First-principles data

r2SCAN+D3(BJ) predicts that TiZrI8 (C2) (-1% equibiaxial strain in (100)) has a distance from I to its farthest first-shell neighbor of 3.023 angstrom and a (100) out-of-plane strain of 0.393 %.

DFT (PBE) predicts that PdCs2I2F4 (C2/m) (+2.4% equibiaxial strain in (010)) has a distance from I to its farthest first-shell neighbor of 3.098 angstrom.

rev-vdW-DF2 predicts that FeCuI4 (Cm) (-3% equibiaxial strain in (001)) has a distance from I to its farthest first-shell neighbor of 2.813 angstrom and a (001) out-of-plane strain of 2.250 %.

PBE+D3(BJ) predicts that SbSI (P21/m) (-0.5% uniaxial strain along [100]) has a distance from I to its farthest first-shell neighbor of 3.383 angstrom and an average strain perpendicular to the loading direction of 0.121 %.

PBE+D3(BJ) gives ZrTiN2I2 (Pmm2) (-1.6% uniaxial strain along [100]) a distance from I to its farthest first-shell neighbor of 3.163 angstrom and an average strain perpendicular to the loading direction of 0.404 %.

rev-vdW-DF2 predicts that TlAuI4 (P21/c) (+0.5% equibiaxial strain in (001)) has a distance from I to its farthest first-shell neighbor of 2.695 angstrom.

DFT (PBE) predicts that SnCs2Br3I3 (Fmm2) has a distance from I to its farthest first-shell neighbor of 2.903 angstrom.

DFT (PBE) gives Ni2Cs2Cl3I3 (Cm) (-1% uniaxial deformation along [001]) a distance from I to its farthest first-shell neighbor of 2.773 angstrom and an average strain perpendicular to the loading direction of 0.287 %.

PBE+D3(BJ) gives demicheleite-(I) (bismuth sulfoiodide) (-1.5% uniaxial deformation along [010]) a distance from I to its farthest first-shell neighbor of 3.219 angstrom and an average strain perpendicular to the loading direction of 0.601 %.

r2SCAN+D3(BJ) predicts that beta-bismuth monoiodide (-0.5% equibiaxial strain in (100)) has a distance from I to its farthest first-shell neighbor of 3.123 angstrom.

DFT (PBEsol) gives InCuPI (I212121) (-3% equibiaxial strain in (100)) a distance from I to its farthest first-shell neighbor of 2.962 angstrom and a (100) out-of-plane strain of 3.868 %.

rev-vdW-DF2 predicts that In2ClI (Amm2) (-1.5% uniaxial strain along [010]) has a distance from I to its farthest first-shell neighbor of 3.319 angstrom and an average strain perpendicular to the loading direction of 0.612 %.

r2SCAN+D3(BJ) gives chromium(II) iodide (P21) (+1.5% equibiaxial strain in (010)) a distance from I to its farthest first-shell neighbor of 2.762 angstrom and a (010) out-of-plane strain of -0.917 %.

PBE+D3(BJ) gives La2Cl3I3 (Amm2) (-1.5% uniaxial deformation along [100]) a distance from I to its farthest first-shell neighbor of 3.891 angstrom and an average strain perpendicular to the loading direction of 0.342 %.

PBE+D3(BJ) predicts that antimony selenoiodide (Pnma) (+1% uniaxial deformation along [100]) has a distance from I to its farthest first-shell neighbor of 3.150 angstrom and an average strain perpendicular to the loading direction of -0.235 %.